Computed values

When Ti2ZrO (space group Cmmm) (structure optimized with r2SCAN, axes chosen so that b > a > c) is calculated with DFT-r2SCAN, the resistivity–mean free path product for transport along a, constant-λ approximation is 11.3 ×10⁻¹⁶ Ω m², the ρ₀λ product along b (constant mean free path approximation) is 14.0 ×10⁻¹⁶ Ω m², the ρ₀λ product along c (constant mean free path approximation) is 22.5 ×10⁻¹⁶ Ω m² and the ρ·λ (constant-MFP model, with ρ taken as 3/Tr σ) is 14.7 ×10⁻¹⁶ Ω m². We ran transition-state theory on HSE06-D3(BJ)//r2SCAN+rVV10 with a CCSD(T) cluster correction on the reaction GaCH3(g) + H* → GaH(CH3)* (insertion in a surface bond) at a surface Si atom on H-passivated Si(110) (lateral cell size 1.25 nm²) (remark: not checked against measurements) and found that its base-10 log of the elementary-step rate constant, in s⁻¹, from the adsorbed initial state at 800 °C is 8.3 and its base-10 log of the elementary-step rate constant, in s⁻¹, from the adsorbed initial state at 1000 °C is 8.9. When extra O atom at an interstitial site near the amorphous Al2O3/amorphous InGaZnO4 interface (5.3 Å into the amorphous InGaZnO4 from interface 2, bonded to 1 Ga + 1 O + 1 Zn at charge +2, bonded to 1 Ga + 2 In at charge -2) is calculated with HISS (remark: one site in one model; shallow levels aren't counted; the defect moves or rebonds away from this site; its depth differs with its charge), the stable charge state at the VBM of amorphous InGaZnO4 is 2 e and the equilibrium defect charge in the n-type limit, EF = EC of amorphous InGaZnO4 is -2 e. We ran ωB97X-D3(BJ) on gaseous C3F6⁺ (doublet, cation of: hexafluoropropene) and found that its algebraically smallest Hirshfeld charge of an individual fluorine atom is -0.02 e, its most positive F net atomic charge by Hirshfeld partitioning is 0.10 e, its algebraically smallest Hirshfeld charge of an individual carbon atom is 0.17 e, its most positive C net atomic charge by Hirshfeld partitioning is 0.34 e, its minimum F atomic spin population (Hirshfeld) is 0.00 and its maximum Hirshfeld net spin (α − β) at any one fluorine centre is 0.14. We ran harmonic transition-state theory on rev-vdW-DF2 on Al(C2H5)2I(a) → Al(C2H5)2(a) + I(a) on the Al-terminated (110) face of Al3Ta (remark: this method missed its lab check on barriers) and found that its base-10 logarithm of the forward reaction rate constant in s⁻¹ at 200 °C is 9.3, its base-10 logarithm of the forward reaction rate constant in s⁻¹ at 300 °C is 9.8, its base-10 logarithm of the forward reaction rate constant in s⁻¹ at 400 °C is 10.1, its log10 of the reverse reaction rate per site in s⁻¹ at unit coverages and 300 °C is 11.4 and its log10 of the reaction probability per gas-surface collision at 300 °C is 0.0. We ran HISS on a Mn atom occupying a La lattice site in A-lanthanum oxide (total magnetization (μB): 2 for q = +4, 1 for q = +3) (remark: the spin is unsure; may be a broken-symmetry spin state) and found that its mass-weighted atomic displacement between the relaxed +4 and +3 charge states is 3.98 amu^½ Å and its largest single-atom relaxation between charge states +4 and +3 is 0.23 Å. We ran r2SCAN+rVV10 on a free-standing (001) film of 6 cation layers cut from polar orthorhombic (Pca21) HfO2 (polar axis c, 1×2 cell, with 2 × (OH⁻ added on the positive face and H⁺ added on the negative face) per 52 Å² cell) (remark: not checked against measurements) and found that its surface stress along the 5.01 Å cell edge (tensile positive) is 1.49 N/m, its surface stress component perpendicular to the 5.01 Å axis (positive in tension) is 1.02 N/m and its magnitude of the surface shear stress along the 5.01 Å cell edge is 0.70 N/m. We ran DFT-r2SCAN on the double Shockley stacking fault (5,1) on (0001) in silicon carbide (SiC) (space group P63mc) (6H, Zhdanov sequence along the outward normal of the Si face) (remark: not checked against measurements) and found that its planar fault energy is 20.2 mJ/m². We ran r2SCAN+rVV10 on initially bare Ru(0001), after adsorbing 7.9 H per nm² (0.76 nm² cell) (remark: this method missed its lab check on level shifts) and found that its WF is 5.12 eV and its change in work function from the unmodified surface is 0.05 eV. When the aqueous cleavage of the Ge-O bond of Ge(OH)F2-OGe(OH)3 (a cluster model of GeO2) by HCl (3 further explicit waters, etchant at 1 mol/L, its parts already together, an alternative to the lowest path found, associative path) is calculated with ωB97M-V/C-PCM//B3LYP-D4 (remark: this method missed its lab check), the largest free energy barrier at 25 °C measured from the reactants or any preceding minimum is 23.5 kJ/mol. We ran r2SCAN+rVV10 on a free-standing (-101) slab of monoclinic (P21/c) Hf0.5Zr0.5O2 with 3 cation layers (Hf and Zr ordered on alternating planes, unpassivated) (remark: not checked against measurements; the film left that phase as it relaxed, and what it became depends on the search) and found that its cation-plane spacing d(1–2), numbered from the outermost plane, mean of top and bottom is 1.675 Å. When the gas-phase dissociation InMeCl2 → InCl2 + CH3 is calculated with r2SCAN-D4//ωB97X-D3(BJ) (remark: not checked against measurements), the D_0 is 2.40 eV. When a single Mo adatom on one layer of pseudomorphic W on Ta(110) is calculated with RPBE (remark: the same calculation in r2SCAN+rVV10 missed its lab check on metal adatoms; the added element's arrangement is assumed), the adsorption energy relative to the free atom (negative = bound) is -5.003 eV. When the band of the O-H stretch of weakly hydrogen-bonded OH bonded to two Al (the lower in wavenumber of 2 such; one mode per cell) at the reacting site after the step O-H* + SiMe2(NMe2)2 → O-SiMe2(NMe2)* + HNMe2 on hydroxylated alpha-Al2O3 (0001) carrying 15.3 × 10¹⁴ bridging OH/cm² (A_cell = 1.4 nm²) is calculated with DFT-PBEsol (remark: such values missed their lab check in r2SCAN+rVV10; the product may have lower forms), the harmonic vibrational frequency is 3723 cm-1. When Al23V4 (space group P63/mmc) is calculated with r2SCAN+rVV10//rev-vdW-DF2, the ΔEf is -0.18 eV atom⁻¹. We ran DFT-r2SCAN on a Ni atom occupying a Ti lattice site in anatase titanium dioxide (energetically preferred configuration in each charge state) (remark: the supercell may bias an open shell's anisotropy; not checked against measurements) and found that its min eig(Pij), elastic dipole tensor, q = -2, EF − E_VBM = 0 (positive for expansion) is -1.4 eV, its intermediate principal component of the defect elastic dipole in charge state -2, Fermi energy at the valence-band maximum, positive for a defect that expands the host is 7.1 eV and its largest elastic dipole eigenvalue at charge -2, Fermi energy at the valence-band maximum (positive if the lattice expands) is 7.1 eV. We ran LAK on interstitial N in a stack of orthorhombic Hf0.5Zr0.5O2 between W(001) electrodes with 6.0 more O per nm² (electrode outer plane, interface 1, 7.5×10¹³/cm²) (remark: one site in one model; only its sign was checked against measurements) and found that its change in n-type Schottky barrier height, ΔSBH_n (positive with rising EWF) is 0.00 eV. We ran r2SCAN+rVV10//rev-vdW-DF2 on the loss of one Cl atom from adsorbed SiH3Cl to the Co/Si-terminated CoSi(100) surface, leaving SiH3* and Cl* (remark: the same calculation in rev-vdW-DF2 missed its lab check; it probably has a faster way to split; the slab's lower magnetic state isn't used) and found that its forward activation barrier from the adsorbed reactant is 0.44 eV and its apparent activation energy relative to the gas-phase reactant is -1.34 eV. When polar o-HfO2 with 6.25% of the cations replaced by Al and 1.56% of the O sites left vacant as compensation ((111) film, -1% biaxial strain, one Hf30Al2O63 SQS) is calculated with DFT-PBEsol (remark: not checked against measurements), the orientationally averaged static dielectric constant, clamped cell is 24.2, the clamped out-of-plane dielectric constant of the film (static) is 25.6, the one third of the trace of the optical dielectric tensor is 5.03, the static dielectric constant along the long a axis at fixed strain is 19.8, the ε22(0), electronic plus ionic, at fixed strain is 24.3 and the static dielectric tensor component ε33 at fixed strain, with 3 along the polar axis c is 28.5. We ran DD-RSH-CAM on Mg in an interstitial position in tetragonal lead titanate (space group P4mm) (remark: a lower state may be missing; a further charge may be stable; this method missed its lab check) and found that its maximum stable charge state is 2 e and its lowest thermodynamically stable charge state is 0.00 e. We ran PBE0-D3(BJ) on gaseous SiF3Br and found that its dipole moment is 0.89 D, its E(HOMO) is -9.59 eV, its theoretical HOMO–LUMO gap is 8.90 eV, its zero-point correction is 28.0 kJ/mol, its absolute entropy at 298 K (standard state) is 320 J/(mol K) and its strongest IR band position (harmonic) is 999 cm-1. We ran DFT-PBEsol on Ni at the Σ5 (310)[001] symmetric tilt grain boundary in fcc Ag (one solute atom per 1.07 nm²) (remark: the same calculation in r2SCAN missed its lab check) and found that its segregation energy at the preferred site with respect to the substitutional position in bulk Ag (negative = exothermic) is -0.28 eV. We ran ωB97X-D3(BJ) on gaseous SeO2F2 (name: difluorodioxoselenium) and found that its Hirshfeld partial charge on selenium is 0.79 e, its per-atom O Hirshfeld charge is -0.29 e and its per-atom F Hirshfeld charge is -0.10 e. We ran HSE06-D3(BJ)//r2SCAN+rVV10 on the reaction O-H* + O-SiMe2(NMe2)* → (O)2SiMe2* + HNMe2 (later ligand exchange; following O-H* + SiMe2(NMe2)2 → O-SiMe2(NMe2)* + HNMe2; the grafted Si is bonded to one O of the surface) on amorphous InGaZnO4 surface with an OH density of 6.9 nm⁻² (lateral cell area of 1.16 nm²) (remark: r2SCAN+rVV10 missed its lab check on barriers; a higher saddle may lie on the way; may be largely strain; one patch of a glass that a learned potential made; the saddle covers only part of the step) and found that its activation energy is 1.25 eV.